{"formula": "a single Bi adatom on Rh(110)", "xc": "transition-state theory on RPBE with PBEsol's prefactor", "remark": "the same calculation in r2SCAN+rVV10 missed its lab check on barriers", "hopping rate per path in the second easiest direction at 25 °C [s⁻¹]": 4.6e-08, "hopping rate per path in the second easiest direction at 100 °C [s⁻¹]": 0.00038, "hopping rate per path in the second easiest direction at 250 °C [s⁻¹]": 11, "hopping rate per path in the second easiest direction at 400 °C [s⁻¹]": 3200}
{"formula": "lone Ag ad-atom on Cu(110)", "xc": "transition-state theory on RPBE with r²SCAN+rVV10's prefactor", "remark": "the same calculation in r2SCAN+rVV10 missed its lab check on barriers", "hopping rate per path in the second easiest direction at 25 °C [s⁻¹]": 0.49, "hopping rate per path in the second easiest direction at 100 °C [s⁻¹]": 180, "hopping rate per path in the second easiest direction at 250 °C [s⁻¹]": 150000, "hopping rate per path in the second easiest direction at 400 °C [s⁻¹]": 6.1e+06}
{"formula": "a single Sb adatom on bare GaAs(110)", "xc": "transition-state theory on r²SCAN+rVV10", "remark": "this method missed its lab check on barriers", "hopping rate per path in the second easiest direction at 25 °C [s⁻¹]": 1.9e-08, "hopping rate per path in the second easiest direction at 100 °C [s⁻¹]": 0.00022, "hopping rate per path in the second easiest direction at 250 °C [s⁻¹]": 9.7, "hopping rate per path in the second easiest direction at 400 °C [s⁻¹]": 3600}
{"formula": "lone Co ad-atom on Ag(110)", "xc": "transition-state theory on PBEsol with r²SCAN+rVV10's prefactor", "remark": "the same calculation in r2SCAN+rVV10 missed its lab check on barriers; the adatom is metastable, as it's lower once it enters or rearranges the surface", "hopping rate per path in the second easiest direction at 25 °C [s⁻¹]": 3e-13, "hopping rate per path in the second easiest direction at 100 °C [s⁻¹]": 3.3e-08, "hopping rate per path in the second easiest direction at 250 °C [s⁻¹]": 0.018, "hopping rate per path in the second easiest direction at 400 °C [s⁻¹]": 28}
{"formula": "a single Sb adatom on W(100)", "xc": "transition-state theory on PBEsol with r²SCAN+rVV10's prefactor", "remark": "the same calculation in r2SCAN+rVV10 missed its lab check on barriers", "hopping rate per path in the second easiest direction at 25 °C [s⁻¹]": 6.6e-13, "hopping rate per path in the second easiest direction at 100 °C [s⁻¹]": 6.3e-08, "hopping rate per path in the second easiest direction at 250 °C [s⁻¹]": 0.029, "hopping rate per path in the second easiest direction at 400 °C [s⁻¹]": 41}
{"formula": "isolated In adatom on the clean (010) surface of NiSi (space group Pnma, shortest axis b)", "xc": "transition-state theory on rev-vdW-DF2 with r²SCAN+rVV10's prefactor", "remark": "the same calculation in r2SCAN+rVV10 missed its lab check on barriers; probably depends on the cell's size; the thin slab distorts; the surface is metastable, as it has a lower form", "hopping rate per path in the second easiest direction at 25 °C [s⁻¹]": 910, "hopping rate per path in the second easiest direction at 100 °C [s⁻¹]": 83000, "hopping rate per path in the second easiest direction at 250 °C [s⁻¹]": 1.4e+07, "hopping rate per path in the second easiest direction at 400 °C [s⁻¹]": 2.5e+08}
{"formula": "isolated Na adatom on clean m-ZrO2(-111)", "xc": "transition-state theory on HSE06//r²SCAN+rVV10 with r²SCAN+rVV10's prefactor", "remark": "the same calculation in r2SCAN+rVV10 missed its lab check on barriers", "hopping rate per path in the second easiest direction at 25 °C [s⁻¹]": 74000, "hopping rate per path in the second easiest direction at 100 °C [s⁻¹]": 3.5e+06, "hopping rate per path in the second easiest direction at 250 °C [s⁻¹]": 2.9e+08, "hopping rate per path in the second easiest direction at 400 °C [s⁻¹]": 3.4e+09}
{"formula": "single antimony adatom on the silicon (100)-(2×1) surface with one hydrogen atom bonded to every dimer atom", "xc": "transition-state theory on r²SCAN+rVV10", "remark": "this method missed its lab check on barriers; the search for paths was incomplete; a lower route may have been missed", "hopping rate per path in the second easiest direction at 25 °C [s⁻¹]": 8.4e-22, "hopping rate per path in the second easiest direction at 100 °C [s⁻¹]": 4.9e-15, "hopping rate per path in the second easiest direction at 250 °C [s⁻¹]": 2.6e-07, "hopping rate per path in the second easiest direction at 400 °C [s⁻¹]": 0.0048}
{"formula": "lone Na ad-atom directly on AlN(10-10), with no layer in between", "xc": "transition-state theory on rev-vdW-DF2 with r²SCAN+rVV10's prefactor", "remark": "the same calculation in r2SCAN+rVV10 missed its lab check on barriers", "hopping rate per path in the second easiest direction at 25 °C [s⁻¹]": 81, "hopping rate per path in the second easiest direction at 100 °C [s⁻¹]": 15000, "hopping rate per path in the second easiest direction at 250 °C [s⁻¹]": 6e+06, "hopping rate per path in the second easiest direction at 400 °C [s⁻¹]": 1.7e+08}
{"formula": "a single S adatom on bare GaN(10-10)", "xc": "transition-state theory on HSE06//r²SCAN+rVV10 with r²SCAN+rVV10's prefactor", "remark": "the same calculation in r2SCAN+rVV10 missed its lab check on barriers; assumes that the spin changes freely along the path", "hopping rate per path in the second easiest direction at 25 °C [s⁻¹]": 1.4e-13, "hopping rate per path in the second easiest direction at 100 °C [s⁻¹]": 2.7e-08, "hopping rate per path in the second easiest direction at 250 °C [s⁻¹]": 0.027, "hopping rate per path in the second easiest direction at 400 °C [s⁻¹]": 59}
{"formula": "lone C ad-atom on Mo(211)", "xc": "transition-state theory on PBEsol with r²SCAN+rVV10's prefactor", "remark": "the same calculation in r2SCAN+rVV10 missed its lab check on barriers", "hopping rate per path in the second easiest direction at 25 °C [s⁻¹]": 2.5e-07, "hopping rate per path in the second easiest direction at 100 °C [s⁻¹]": 0.0020, "hopping rate per path in the second easiest direction at 250 °C [s⁻¹]": 58, "hopping rate per path in the second easiest direction at 400 °C [s⁻¹]": 17000}
{"formula": "Zn adatom on clean wz-ZnO(10-10), single-adatom limit", "xc": "transition-state theory on rev-vdW-DF2 with r²SCAN+rVV10's prefactor", "remark": "the same calculation in r2SCAN+rVV10 missed its lab check on barriers", "hopping rate per path in the second easiest direction at 25 °C [s⁻¹]": 160000, "hopping rate per path in the second easiest direction at 100 °C [s⁻¹]": 5.3e+06, "hopping rate per path in the second easiest direction at 250 °C [s⁻¹]": 2.8e+08, "hopping rate per path in the second easiest direction at 400 °C [s⁻¹]": 2.5e+09}
{"formula": "lone Cl ad-atom directly on InAs(110), with no layer in between", "xc": "transition-state theory on HSE06//r²SCAN+rVV10 with r²SCAN+rVV10's prefactor", "remark": "the same calculation in r2SCAN+rVV10 missed its lab check on barriers; the program warned about an electronic state", "hopping rate per path in the second easiest direction at 25 °C [s⁻¹]": 4.3, "hopping rate per path in the second easiest direction at 100 °C [s⁻¹]": 1100, "hopping rate per path in the second easiest direction at 250 °C [s⁻¹]": 560000, "hopping rate per path in the second easiest direction at 400 °C [s⁻¹]": 1.8e+07}